Simulation summary

crystal & space group & case & theory & result \\
\hline
GaIn₂P₃ & #164 & - & WC & density of states within about 0.2 eV of the Fermi level 0.493 states/eV per atom \\
cubic NZr & - & external pressure of 7.5 GPa & RPBE & density of states within about 0.2 eV of the Fermi level 0.328 states/eV per atom; mean Fermi velocity 10.39 10⁵ m/s \\
HfNi2Al & Fm-3m & on the lattice of HfPd2Al & DFT-LDA & density of states within about 0.2 eV of the Fermi level 0.771 states/eV per atom; mean Fermi velocity 3.825 10⁵ m/s; largest spin moment on one atom 0.000 μB \\
Al₂CoRu & #123 & - & DFT (PBE) & density of states within about 0.2 eV of the Fermi level 0.585 states/eV per atom; mean Fermi velocity 3.769 10⁵ m/s; shear modulus (Hill average) 108.4 GPa; Young's modulus (Hill average) 272.8 GPa; elastic constant C11 296.3 GPa; elastic constant C12 125.6 GPa \\